Calculated properties

formula, symmetry, theory, result
FeH₆Li₄, No. 229, HSE06, calculated minimum direct band gap 4.07 eV
Ca₃Ge₃Lu₂O₁₂, No. 230, r2SCANh, E_f -2.9 eV/atom
C2N2Se, Cmcm, r2SCAN+D4, magnetic moment per atom 0.0 μB per atom
Al₂AuPd₄Y, No. 139, r2SCAN, calculated VBM–CBM gap 0.0 eV
BiNa₃S₄Zn, No. 160, r2SCAN, calculated minimum direct band gap 1.64 eV
N₂TaTl, No. 166, r2SCAN+rVV10, E_f -0.6 eV/atom
lithium antimonate, No. 70, HSE06, calculated VBM–CBM gap 4.6 eV
LuCo2, P63/mmc, r2SCAN, maximum on-site magnetic moment 1.68 μB; μ_0M 0.68 T; magnitude of the spin polarisation of the Fermi-level density of states 44 %; energetic preference for ferromagnetism over the lowest-lying alternative ordering 59 meV per magnetic atom
AuLa₂O₄Y, No. 123, PBE, calculated VBM–CBM gap 1.1 eV
SrHfF6, Cmme, HSE06, calculated VBM–CBM gap 9.7 eV
PbPt₂Sm₂, No. 127, PBE, E_f -1.0 eV/atom
BiI₃O₃Sr₃, No. 11, HSE06, calculated minimum direct band gap 4.97 eV